First-principles data

formula, space group, method, mass density [g/cm^3], mean nearest-neighbour distance [Å], lattice constant a [Å], unit-cell edge length c [Å], mean distance d_avg of the 12 nearest atoms from the Ni site [Å]
MgNi2Ga, P4/mmm, DFT-PBEsol, 7.018, 2.548, 3.915, 3.264, 2.622